Calculated properties

Within r2SCAN+rVV10, the silver cadmium indium sulfide AgCd2InS4 (space group Cmmm, No. 65) is found to have a formation enthalpy of -0.65 eV/atom. Within r2SCAN, the gold aluminum silicide AuAl5Si4 (space group Amm2, No. 38) is found to have a formation enthalpy of -0.09 eV/atom. the zirconium molybdenum nickel silicide Zr18Mo8NiSi (space group P-6m2, No. 187) was studied in r2SCAN, where its formation enthalpy equals -0.16 eV/atom. Within r2SCAN+rVV10, the copper zinc sulfide Cu2Zn3S4 (space group C2, No. 5) is found to have a formation enthalpy of -0.70 eV/atom. Within r2SCAN+rVV10, ScAgSb2 (space group P4/nmm) is found to have a formation enthalpy of -0.51 eV/atom. the bismuth oxide Bi2O3 (space group Pnma, No. 62) was studied in r2SCAN+rVV10, where its formation enthalpy equals -1.30 eV/atom. In the lab, Bi2O3 (P21/c) shows a formation enthalpy of -137.1 kcal/mol (291 K). Al3NiSiN5 (space group R3m, No. 160) was studied in r2SCAN, where its formation enthalpy equals -1.07 eV/atom. Within r2SCAN+rVV10, the tin telluride SnTe2 (space group P-3m1, No. 164) (spin polarisation off) is found to have a formation enthalpy of -0.14 eV/atom.